DFT results

rhombohedral LaAlO3 (R-3c), vacancy of O next to a vacancy of O, charge 0 by r²SCAN (remark: such values missed their lab check, which had only other elements) → initial-state La 3d binding-energy shift from the perfect crystal (mean over 2 atoms 3.6 Å from the defect's centre) -0.22 eV